PBEsol predicts that AlGa2Y2N5 (No. 166) has a CBM effective mass of 0.33 m₀.

r²SCAN predicts that Al2CdTe2Se2 (No. 5) has a CBM effective mass of 0.22 m₀.

r²SCAN predicts that Cu2TlBSe4 (I-4) (remark: doubtful: the gap is so narrow that the bands may be inverted) has a CBM effective mass of 0.05 m₀.

rMS-RPBEl predicts that Al2GaBN4 (No. 121) has a CBM effective mass of 0.40 m₀.

r²SCAN gives NiCuGe3O8 (No. 8) (remark: doubtful) a CBM effective mass of 5.15 m₀.

r2SCAN+D4 predicts that ZnCaSi2N4 (No. 82) has a CBM effective mass of 0.35 m₀.

WC gives AlTl2LiF6 (No. 225) a CBM effective mass of 0.44 m₀.

LDA predicts that YNa2SbTe4 (No. 10) (remark: doubtful) has a CBM effective mass of 0.17 m₀.

LDA (VWN) gives Rb4AuBr3 (Cmmm) a CBM effective mass of 0.59 m₀.

r2SCAN+rVV10 predicts that TiSiO4 (No. 186) has a CBM effective mass of 2.96 m₀.

WC gives Sr2MgCrO6 (I4/m) (remark: doubtful) a CBM effective mass of 0.89 m₀.

PBEsol gives CaCu2SiS4 (No. 121) (remark: doubtful) a CBM effective mass of 0.84 m₀.

r2SCAN-L gives AlAgSTe (No. 24) a CBM effective mass of 0.21 m₀.

PBEsol predicts that Ta3NaCs2O9 (No. 164) has a CBM effective mass of 0.43 m₀.

r²SCAN predicts that HgZnSSe (No. 9) has a CBM effective mass of 0.08 m₀.

TASK gives NbInTlRbTe4 (No. 23) (remark: doubtful) a CBM effective mass of 0.87 m₀.

r²SCAN gives Mg2BeP2 (P3m1) a CBM effective mass of 0.72 m₀.

r²SCAN predicts that Na3SH (No. 221) has a CBM effective mass of 0.39 m₀.

LDA predicts that Sr3As2 (No. 164) has a CBM effective mass of 0.39 m₀.

r²SCAN gives Y2BaS2Se2 (No. 66) a CBM effective mass of 0.66 m₀.

rVV10 predicts that Tl4H4TeSe3 (No. 1) (remark: doubtful) has a CBM effective mass of 0.25 m₀.

MS1 predicts that SrAlAuS3 (Cmcm) has a CBM effective mass of 0.47 m₀.

PBEsol predicts that LiLuSeTe (P3m1) has a CBM effective mass of 0.66 m₀.

PBEsol gives Sc2CuLiTe4 (No. 121) a CBM effective mass of 1.16 m₀.

r²SCAN predicts that AlNaMg2Te4 (No. 121) has a CBM effective mass of 0.21 m₀.

PBEsol predicts that Ba3O2Se (No. 164) has a CBM effective mass of 0.46 m₀.

PBEsol gives ZnCdMg2S4 (No. 160) a CBM effective mass of 0.19 m₀.

OFR2 predicts that CdRbSbCl6 (No. 149) (remark: doubtful) has a CBM effective mass of 1.15 m₀.

r²SCAN gives GaBP2 (No. 160) a CBM effective mass of 0.31 m₀.

vdW-DF-cx predicts that AgYSe2 (No. 5) has a CBM effective mass of 0.55 m₀.

r²SCAN gives Ga3B4P7 (No. 119) a CBM effective mass of 0.35 m₀.

r²SCAN predicts that Au2KRbC4 (No. 139) has a CBM effective mass of 0.47 m₀.